Calculated properties

[hybrid DFT (HSE06)] gallium(III) nitride, vacancy–iron complex (Vac_N–Fe_Ga), net spin 4 μB at charge +2 and 5 μB at charge +1: ΔQ (+2/+1) = 5.30 amu^½ Å, ΔR_max between charge states +2 and +1 = 0.35 angstrom
[DD-r2SCAN] alpha-quartz silicon dioxide [P3_221], silicon-site technetium, net spin 4 μB at charge -1 and 3 μB at charge -2: ΔQ (-1/-2) = 3.37 amu^½ Å, ΔR_max between charge states -1 and -2 = 0.35 angstrom
[HISS] gallium(III) arsenide, hydrogen–gallium complex (H_i–Ga_As), net spin 1 μB at charge 0 and 0 μB at charge -1: ΔQ (0/-1) = 2.36 amu^½ Å, ΔR_max between charge states 0 and -1 = 0.14 angstrom
[DD-r2SCAN] bixbyite indium sesquioxide, hydrogen–nitrogen complex (H_i–N_O), net spin 0 μB at charge +2 and 1 μB at charge +1, in a metastable form at charge +2 (remark: one charge is never the lowest (negative U)): ΔQ (+2/+1) = 5.63 amu^½ Å, ΔR_max between charge states +2 and +1 = 0.86 angstrom
[hybrid DFT (HSE06)] diamond (carbon), hydrogen–tin complex (H_i–Sn_C), net spin 0 μB at charge +1 and 1 μB at charge 0 (remark: the pair isn't bound at some charges): ΔQ (+1/0) = 2.18 amu^½ Å, ΔR_max between charge states +1 and 0 = 0.78 angstrom
[HISS] magnesia, magnesium vacancy defect, net spin 3 μB at charge +1 and 2 μB at charge 0: ΔQ (+1/0) = 1.61 amu^½ Å, ΔR_max between charge states +1 and 0 = 0.15 angstrom
[DD-r2SCAN] hexagonal boron nitride, nitrogen-on-boron antisite, net spin 0 μB at charge 0 and 1 μB at charge -1 (remark: the same atoms are lower as another defect): ΔQ (0/-1) = 3.36 amu^½ Å, ΔR_max between charge states 0 and -1 = 0.63 angstrom
[DD-r2SCAN] monoclinic hafnium dioxide, vacancy–tungsten complex (Vac_Hf–W_Hf), net spin 2 μB at charge +2 and 1 μB at charge +1 (remark: the same atoms are lower as another defect; the pair isn't bound at some charges): ΔQ (+2/+1) = 3.73 amu^½ Å, ΔR_max between charge states +2 and +1 = 0.27 angstrom
[DD-r2SCAN] rutile titania [P4_2/mnm], titanium-site palladium, net spin 1 μB at charge +1 and 0 μB at charge 0 (remark: the same atoms are lower as another defect; depends on the cell's size): ΔQ (+1/0) = 2.86 amu^½ Å, ΔR_max between charge states +1 and 0 = 0.19 angstrom
[DFT (r2SCAN)] 4H-SiC [P63mc], vacancy of Si next to interstitial O, on the hexagonal site of Si, net spin 0 μB at charge 0 and 1 μB at charge -1 (remark: the same atoms are lower as another defect; the spin is unsure; may be a broken-symmetry spin state): ΔQ (0/-1) = 1.39 amu^½ Å, ΔR_max between charge states 0 and -1 = 0.29 angstrom
[HISS] HZO [Pc], vacancy–silicon complex (Vac_O–Si_Hf), on the O site with 2 Hf + 1 Zr neighbours at a mean 2.11 Å, net spin 1 μB at charge +1 and 0 μB at charge 0, in a metastable form at charge +1 (remark: it has rearranged away from the named sites; one charge is never the lowest (negative U)): ΔQ (+1/0) = 3.39 amu^½ Å, ΔR_max between charge states +1 and 0 = 0.32 angstrom
[DD-r2SCAN] silicon, tellurium–tin complex (Te_Si–Sn_Si), net spin 0 μB at charge +2 and 1 μB at charge +1: ΔQ (+2/+1) = 0.99 amu^½ Å, ΔR_max between charge states +2 and +1 = 0.05 angstrom
[HISS] aluminum nitride, vacancy–vacancy complex (Vac_N–Vac_Al), net spin 1 μB at charge +1 and 0 μB at charge 0, in a metastable form at charge 0: ΔQ (+1/0) = 1.25 amu^½ Å, ΔR_max between charge states +1 and 0 = 0.12 angstrom
[DFT (r2SCAN)] gallium(III) phosphide, phosphorus-on-gallium antisite, net spin 0 μB at charge 0 and 1 μB at charge -1: ΔQ (0/-1) = 2.09 amu^½ Å, ΔR_max between charge states 0 and -1 = 0.22 angstrom
[hybrid DFT (HSE06)] interstitial O near the interface of orthorhombic Hf0.5Zr0.5O2(100) on amorphous SiO2, 0.5 Å into the amorphous SiO2 from interface 2, bonded to 1 O + 1 Zr at charge 0, bonded to 1 Hf + 1 Si + 1 Zr at charge -2 (remark: one site in one model; this method missed its lab check; includes rebonding): ΔQ (0/-2) = 10.5 amu^½ Å
[DD-r2SCAN] monoclinic gallia, gallium-site rhenium, on the Ga site with 6 O neighbours at a mean 2.00 Å, net spin 0 μB at charge +4 and 1 μB at charge +3, in a metastable form at charge +4: ΔQ (+4/+3) = 3.11 amu^½ Å, ΔR_max between charge states +4 and +3 = 0.24 angstrom
[DFT (r2SCAN)] rhombohedral lanthanum aluminum oxide [R-3c], aluminum-site vanadium, net spin 1 μB at charge +1 and 2 μB at charge 0: ΔQ (+1/0) = 2.68 amu^½ Å, ΔR_max between charge states +1 and 0 = 0.15 angstrom
[DD-r2SCAN] beta-silicon nitride, silicon–aluminum complex (Si_N–Al_Si), on the N site with 3 Si neighbours at a mean 1.74 Å, net spin 0 μB at charge 0 and 1 μB at charge -1, in a metastable form at charge 0 (remark: one charge is never the lowest (negative U); the pair isn't bound at some charges): ΔQ (0/-1) = 2.46 amu^½ Å, ΔR_max between charge states 0 and -1 = 0.27 angstrom
[DFT (r2SCAN)] α-aluminium oxide [R-3c], aluminum-site nickel, net spin 0 μB at charge +1 and 1 μB at charge 0: ΔQ (+1/0) = 1.10 amu^½ Å, ΔR_max between charge states +1 and 0 = 0.10 angstrom
[HSE06+D3(BJ)] an O dangling bond (backed by one Al) near the interface of amorphous Al2O3 on monolayer MoS2, 0.3 Å into the amorphous Al2O3 from interface 2 (remark: one site in one model; a metastable level; a nearby site is lower; a lower state of another sort isn't counted; includes a wider rearrangement of the stack; the carrier is trapped on other atoms nearby; not converged with the cell's size; this method missed its lab check; includes rebonding): ΔQ (0/-1) = 7.5 amu^½ Å
[hybrid DFT (HSE06)] O-vacancy defect near the interface of an amorphous La2O3 film on amorphous SiO2, 3.3 Å into the amorphous SiO2 from interface 1, at a site bonded to 2 Si (remark: one site in one model; this method missed its lab check; includes rebonding): ΔQ (+2/0) = 13.1 amu^½ Å